{"formula": "AlCu", "sg": "P63/mmc", "case": "Au substituting for Cu, 5.56% Au", "xc": "r2SCAN", "near-Fermi-level density of states (DOS, window half-width ≈ 0.4 eV) [states/eV per atom]": 0.213}